r2SCAN predicts that fluorite-type strontium chloride has an enthalpy of formation of -2.84 eV per atom. When SrCl2 (Fm-3m) is measured, the formation enthalpy is -828.9 kJ/mol (cubic, 298 K).
PET-MAD-S 1.6 (machine-learned potential) gives monoclinic CdMg3S2Te2 (Pm) a volume per atom of 28.4 A^3/atom.
HSE06 gives kesterite-type Cu2ZnGeTe4 ((110) biaxial strain, ε = +1%) a calculated Eg^dir of 0.784 eV, an E_strained − E_unstrained of 1.725 meV/atom and a mean biaxial stress (tension positive) of 0.996 GPa.
GW (G0W0 from PBEsol) predicts that tetragonal Li2TlGaSe4 (I-4) has a calculated Eg^dir of 2.253 eV.
r2SCAN gives Ta2NbTiN4 (Pmm2) (on the lattice of Ta2NbVN4) a ρ(300 K) of 30.2 μΩ·cm.
HISS gives trigonal CdZn2Se3 (P3m1) (3 GPa) a minimum optical phonon frequency ω_min at the Γ point (imaginary modes negative) of 37.35 1/cm.
r2SCAN gives triclinic K3ZnF6 (P-1) ((001) biaxial strain, ε = +3%) a volume per atom of 16.4 A^3/atom.
HSE06 gives cubic ordered Ti0.5Zr0.5Zn (Fm-3m) (remark: without LO-TO splitting) a maximum zone-center phonon frequency (no LO-TO splitting) of 230 1/cm.
PBEsol gives hexagonal ScInS2 (P63/mmc) a B0 of 54 GPa.
optB88-vdW predicts that trigonal Ge6SiC (P3m1) has a volume per atom of 20.8 A^3/atom.
r²SCAN+rVV10 predicts that rhombohedral CdZnIn4O8 (R3m) ((0001) biaxial strain, ε = -0.8%) has an E_strained − E_unstrained of 1.384 meV/atom and a mean biaxial stress (tension positive) of -2.118 GPa.
N12 predicts that rhombohedral Cs3Rb2CuSb2 (R-3m) (remark: doubtful) has a mean electronic dielectric constant ε∞ of 7.640 and a directionally averaged long-wavelength refractive index of 2.764.
PBEsol predicts that rhombohedral Sc2InAl2N5 (R-3m) has a directionally averaged long-wavelength refractive index of 2.931.
MACE-MPA-0 (machine-learned potential) predicts that monoclinic CoCu2Al3 (C2/m) has an enthalpy of formation of -0.33 eV per atom.
HLE17 gives CoW (Pm-3m) (on the lattice of CoFe) a near-Fermi-level density of states (DOS, window half-width ≈ 0.2 eV) of 0.869 states/eV per atom, a degree of spin polarisation around EF of -7.11 % and a largest single-site spin moment (m_max) of 1.526 μ_B.
BEEF-vdW gives monoclinic Ca2Au2AsP (C2/m) a calculated band gap Eg of 0.00 eV.